Computed values

Formula	Case	Theory	Remark	Stable charge state at the VBM of amorphous HfO₂ [e]	q(EF = E_CBM), a-HfO₂ [e]
an O vacancy near the interface of amorphous HfO2 on amorphous Al2O3	1.9 Å into the amorphous HfO2 from interface 1	HSE06 hybrid DFT	one site in one model; shallow levels aren't counted; the defect moves or rebonds away from this site; a lower structure may be missing	2	-2